Crystal	Space group	System	Theory	Remark	Result
Ag3Sn2Si3P6	I-43m	vacant Sn site (VSn), growth conditions giving the lowest defect formation energy	r2SCAN with HSE06 band edges	further charges may be stable	charge-state 0 formation energy (EF at the VB maximum) 0.57 eV; charge-state -1 formation energy (EF at the VB maximum) 0.59 eV; charge-state -2 formation energy (EF at the VB maximum) 0.69 eV
monoclinic HfO2	P21/c	S–Ca defect pair (SO–CaHf)	r²SCAN	the host may rearrange around Ca_Hf–S_O(+6); Ca_Hf–S_O(+6) may not be converged; Ca_Hf–S_O(+4) may not be converged	charge-state transition level (+6/+4) referenced to the VBM -0.40 eV
chalcopyrite ZnSnN2	I-42d	C on N's site	HSE	-	charge-state transition level (0/−1) referenced to the VBM 0.90 eV; charge-state transition level (0/−1) under the CBM 0.28 eV
CuPdSbS3	P212121	Sb on Pd's site, in the growth that favours it most	r2SCAN with HSE06 band edges	further charges may be stable	charge-state +1 formation energy (EF at the VB maximum) 0.34 eV; charge-state 0 formation energy (EF at the VB maximum) 1.18 eV; charge-state -1 formation energy (EF at the VB maximum) 1.96 eV
BaSi4O9	P321	-	r²SCAN	-	shortest Si–O distance 1.61 Å; shortest Ba–O distance 2.74 Å
K3Ge(OH)S3·H2O	P-1	F at the O position (FO), crystallographic site 2i, (x, y, z) = (0.4, 0.0, 0.29)	HSE	-	charge-state transition level (+1/−1) referenced to the VBM 2.57 eV; charge-state transition level (+1/−1) under the CBM 1.71 eV
scheelite SrWO4	I41/a	interstitial H	r2SCAN with HSE06 band edges	-	zero-phonon line for hole capture in charge state -1 4.10 eV; relaxation energy for hole capture in charge state -1 2.25 eV; PL band maximum ħω_max for radiative capture of a VBM hole in charge state -1 1.85 eV; full width at half maximum of the emission band at 300 K for hole capture at charge -1 0.89 eV
Cu0.125Ag0.875GaSe2	I-42d	random alloy	r²SCAN	-	E_f -0.5 eV/atom
wurtzite GaN	P63mc	As on N's site next to interstitial N	HSE	As_N–N_i(-1) is lower with its parts further apart	net spin moment at charge -1 0 Bohr magnetons
B-Ta2O5	-	Pt at the Ta position (PtTa)	r2SCAN with HSE06 band edges	-	unpaired electron number in the q = +2 state 3; unpaired electron number in the q = +1 state 2; unpaired electron number in the q = 0 state 1; unpaired electron number in the q = -1 state 0.00; unpaired electron number in the q = -2 state 1; unpaired electron number in the q = -3 state 0.00
IrSbTe	P213	I at the Te position (ITe), growth conditions giving the lowest defect formation energy	r2SCAN with HSE06 band edges	further charges may be stable	ΔHf (EF = E_VBM + Eg/2) 1.37 eV
BiSnBS4	P21	Sn on the Bi site (SnBi), growth conditions giving the lowest defect formation energy	r2SCAN+rVV10 with HSE06 band edges	further charges may be stable	ΔHf (EF = E_VBM + Eg/2) 0.09 eV